Calculated properties

Calculations on CuAu-ordered Ga2AsSb in P-4m2 with r2SCAN meta-GGA yield a Θ_D (elastic) of 302.5 K.
Calculations on Al3BP2As2 in Pmm2, No. 25 with MACE-MPA-0 (machine-learned potential) yield a Θ_D (elastic) of 434.7 K.
Calculations on MgCdZnSe3 in P3m1 with GGA-PBE yield a Θ_D (elastic) of 221.8 K.
With GGA-PBE, we obtain for half-Heusler IrMnSb a Θ_D (elastic) of 248.4 K.
Calculations on In4PAs2Sb in Pmm2, No. 25 with GGA-PBEsol (remark: doubtful) yield a Θ_D (elastic) of 235.1 K.
Calculations on Li6BiAs in P4/mmm with r2SCAN meta-GGA yield a Θ_D (elastic) of 340.9 K.
Calculations on Ti2Pt2SiGe in P-4m2 with GGA-PBEsol yield a Θ_D (elastic) of 348.4 K.
Calculations on Zn5S2SeTe2 in I-4m2, No. 119 with DFT-LDA yield a Θ_D (elastic) of 263.6 K.